DFT results

formula & space group & case & method & remark & result \\
\hline
MgRhGa & P31m & neutral Rh vacancy (next to 6 Ga and 3 Mg), 27-atom cell, from the pure elements & r2SCAN+rVV10 & doubtful: it includes the strain energy of another functional's geometry & E_f 1.59 eV \\
Pt4Si & P4/nmm & - & BLYP & - & computed electronic band gap 0.00 eV \\
Ti4MnSe8 & R-3m & Pb substituting for Ti (site 2 of 2), 1 in 16 & r2SCAN & doubtful & spin polarization near EF 42.08 %; net spin magnetisation per cell 25.53 μ_B \\
TaNbMo6 & P4/mmm & point defect Nb_{Ta}^{0}, pure-element reservoirs, 32-atom supercell & rev-vdW-DF2 & doubtful: it includes the strain energy of another functional's geometry & E_f 0.14 eV \\
rocksalt PbSe & - & point defect Na_{Pb}, 1/16 substitution & PBEsol & - & energy of substitution -0.45 eV \\
Au3InAl & P21/m & - & r2SCAN & - & mean atomic volume 19.0 Å³/atom \\
HfNi2Si2 & I4/mmm & point defect Cd_{Hf}, 1/5 substitution & LDA & doubtful: it includes the strain energy of another functional's geometry & energy of substitution 3.68 eV \\
TaNb3Ru4 (110) & P4/mmm & film thickness 10.7 Å & r2SCAN & - & E_vac − EF 4.53 eV \\
Rb2TaF2Br4 (110) & C2/m & film thickness 11.9 Å & HSE03+SOC & - & E_vac − EF 3.80 eV \\
Rb2LiRhH6 & P-3m1 & (11-20) surface, 11.8 Å film & r2SCAN+D3(BJ) & - & computed Eg (direct) 3.138 eV \\
Sc6Ag5Bi & C2/m & Lu substituting for Sc (next to 6 Ag, 2 Bi and 6 Sc), 1 in 12 & BEEF-vdW & doubtful: it includes the strain energy of another functional's geometry & energy of substitution 0.04 eV \\
AgIn4 & I4/m & - & N12 & - & E_form 0.03 eV/atom \\
Mn2Fe2PdNi3 (110) & P4/mmm & film thickness 5.6 Å & r2SCAN & - & E_vac − EF 4.46 eV \\
SrPt2ZnGe (100) & I-4m2 & film thickness 10.8 Å & r2SCAN & - & average nearest-neighbour interatomic distance 2.633 Å; slab thickness between the outermost nuclei 8.895 Å; smallest interatomic separation 2.414 Å \\
CdGa4Sb4S (11-20) & R3m & film thickness 8.6 Å & PBEsol & - & ionization energy 4.78 eV \\
Cs4KH5 & R-3m & - & HSE06 & - & computed Eg (direct) 3.358 eV \\